DFT results

| Formula | Space group | Method | Cell volume per atom [Å³/atom] |
|---|---|---|---|
| tetragonal CoPd4Mg5 | No. 123 | MACE-MPA-0 (machine-learned potential) | 16 |
| triclinic Sr2Te3 | No. 2 | optB88-vdW | 38 |